First-principles data

Within r²SCAN+rVV10, the (10-10) surface plane of NiAuSn6 (R-3) (3.7 Å thick layer) (remark: doubtful) is found to have a N(E) within ~0.2 eV of EF of 0.368 states/eV per atom.